Q: What does DFT (LDA) give for tetragonal CaSnN2 (P4/nmm, #129) (remark: doubtful)?
A: The directional harmonic mean hole mass ⟨1/mh*⟩⁻¹ is 0.659 m_0.

Task: estimate the TASK result for monoclinic Pb6SeTe5 (C2/m, #12) (remark: doubtful).
Answer: electron band mass 0.17 m_0